Calculations on orthorhombic Na2AuSb (Cmcm) with r²SCAN+rVV10 yield a bulk modulus K of 30 GPa.